{"compound": "(150)-oriented LaNiSi₂ surface", "space_group": "No. 63", "system": "spin polarisation off", "method": "r²SCAN", "work function Φ [eV]": 3.71}
{"compound": "CeRu2B2", "space_group": "Fddd", "system": "(011) surface", "method": "r²SCAN", "work function Φ [eV]": 2.76}
{"compound": "Hf4NiN2", "space_group": "Cmcm", "system": "(130) surface, no spin", "method": "r²SCAN", "work function Φ [eV]": 3.76}
{"compound": "(101)-oriented LiRh₃Zn₄ surface", "space_group": "No. 139", "method": "r²SCAN", "work function Φ [eV]": 3.99}